{"compound": "monoclinic ZrO2", "system": "Fe at the Zr position, charge +2, spin 3, about C1 symmetry, nucleus: Zr with 7 O at 2.04 to 2.28 Å, 3.13 Å from the atom with the most spin", "method": "HSE06", "remark": "hardly checked against measurements for such a metal; the isotropic part is numerically unsure by about 3 MHz; the isotropic part lacks core polarization", "principal ⁹¹Zr hyperfine value (smallest in size) [MHz]": -1.86, "principal ⁹¹Zr hyperfine value (middle in size) [MHz]": -2.27, "principal ⁹¹Zr hyperfine value (largest in size) [MHz]": -3.44}
{"compound": "ordered Hf0.5Zr0.5O2", "space_group": "Pc, no. 7", "system": "interstitial N atom, polar orthorhombic phase, Hf and Zr in alternate (001) planes, charge 0, spin 1/2, about C1 symmetry, nucleus: Zr with 7 O at 2.02 to 2.25 Å and 1 N at 2.89 Å, 2.89 Å from the atom with the most spin", "method": "HSE06", "remark": "the isotropic part is numerically unsure by about 3 MHz; the isotropic part lacks core polarization", "principal ⁹¹Zr hyperfine value (smallest in size) [MHz]": -4.30, "principal ⁹¹Zr hyperfine value (middle in size) [MHz]": -4.85, "principal ⁹¹Zr hyperfine value (largest in size) [MHz]": -9.67}